{"compound": "Sr8Ca", "space_group": "I4/mmm", "method": "DFT-r2SCAN", "density of states within about 0.2 eV of the Fermi energy [states/eV per atom]": 1.238}